[anisotropic Eliashberg theory in PBEsol] tetragonal CsIrPtAs2 in I-4m2: critical temperature within the anisotropic Migdal–Eliashberg formalism = 4.9 K
[a learned potential, at 300 K with vibrations, on a structure that the potential relaxed and DFT didn't] Y3Zn6Ga5 in Immm: V(300 K) from an ML potential including phonons = 18.19 A^3/atom